Formula & Symmetry & System & Method & Work function [eV] \\
\hline
Nb6WMo5 & Immm & (001) surface, 6.8 Å film & DFT-LDA & 4.4 \\